Calculated properties

rev-vdW-DF2 gives IrCp(CO)2 adsorbed on Al/Ir-terminated IrAl(110) a shortest Ir–Al bond length between adsorbate and surface of 2.58 Å, a shortest iridium-iridium bond from adsorbate to surface of 2.81 Å, a shortest C–Ir bond length between adsorbate and surface of 2.00 Å, a maximum Ir–C bond distance in the adsorbate of 2.34 Å, a longest C–C bond in the adsorbed species of 1.44 Å and a maximum C–O bond distance in the adsorbate of 1.20 Å.